DFT results

Formula & Space group & Method & Remark & Directional harmonic mean hole mass ⟨1/mh*⟩⁻¹ [mₑ] \\
\hline
In2Ga2S3Te & Pm & r2SCAN & doubtful & 0.763 \\